DFT results

[r²SCAN+rVV10] α-cristobalite SiO2(101) with 4.9 single silanols per nm², reaction O-Mo(NtBu)2(NMe2)* + H → O-Mo(NtBu)2* + HNMe2 (ligand's removal by a hydrogen atom; following O-H* + Mo(NtBu)2(NMe2)2 → O-Mo(NtBu)2(NMe2)* + HNMe2; the grafted Mo is bonded to one O of the surface), 1.63 nm² cell (remark: the surface has already gained unpaired spins): change in activation energy on including ZPE, with the adsorbed state as the initial state = -0.02 eV, zero-point energy correction to the adsorption energy before reaction = 0.17 eV
[r²SCAN+rVV10] otherwise clean Si(001)-2×1, strained by +3.0% in its plane, reaction SiH2* → SiH* + H* (decomposition of an adsorbed fragment; the group's H moves to a surface Si atom that is two bonds from its site) bridging the two atoms of one dimer (Si and Si), 2.51 nm² cell (remark: a bare dimer is flat rather than buckled in some state; on this stretched face a flat dimer may be lower): zero-point energy correction to the activation energy = -0.10 eV
[r²SCAN+rVV10] otherwise clean 1 ML Ge/Si(001)-(2×1), reaction AsH2* → AsH* + H* (decomposition of an adsorbed fragment; the group's H moves to a surface Ge atom that is three or more bonds from its site, and its As atom bonds to a surface Ge atom that is two bonds from its site) at the two atoms of one dimer (Ge-AsH2 and Ge-H), slab model with a 2.36 nm² lateral cell (remark: other bonds change too; the saddle covers only part of the step): zero-point energy correction to the activation energy = -0.10 eV